HSEsol run on tetragonal NaH3ZnO3 [No. 106], (110) face, 7.6 Å thick layer finished: calculated smallest direct gap = 4.952 eV
r2SCAN meta-GGA run on La2NiZnO6 [R-3], (11-20) surface, 5.5 Å film finished: calculated smallest direct gap = 0.580 eV